Computed values

formula  theory  remark  formation energy referenced to gas-phase CH₄ and H₂ [eV]
CH3C(CH2)CH2 adsorbed on Mo(110)  RPBE//rev-vdW-DF2  the same calculation in rev-vdW-DF2 missed its lab check  3.14